Simulation summary

WCrSi$_2$C$_4$ (P3m1), in the unit cell of WMoSi$_2$C$_4$ / rev-vdW-DF2 / average DOS within approximately ±0.2 eV of the Fermi level: 0.417 states/eV per atom / spin polarisation near the Fermi level: 6.55 % / maximum local spin moment: 1.856 Bohr magnetons
Zn-Ga-Al compound Zn$_2$GaAl (C2/m), under 12 GPa pressure / HSE06 / average DOS within approximately ±0.2 eV of the Fermi level: 0.257 states/eV per atom / mean Fermi velocity ⟨v$_F$⟩: 15.23 10⁵ m/s
Nb2WMo2 (I4/mmm) / HSE06 / average DOS within approximately ±0.2 eV of the Fermi level: 0.502 states/eV per atom
Zr4NiCo (I422) / HSE06 / average DOS within approximately ±0.2 eV of the Fermi level: 0.790 states/eV per atom